DFT results

According to GGA-PBE, layered LiNbO2 ((0001) biaxial strain, ε∥ = +1%, ε⊥ = 0) has a strain-induced change in total energy of 2.804 meV/atom and a direction-averaged in-plane stress σip (positive for tension) of 5.062 GPa.
According to GGA-PBE, a sheet of TaSnSe4 has a DOS near EF (about ±0.2 eV) of 0.440 states/eV per atom.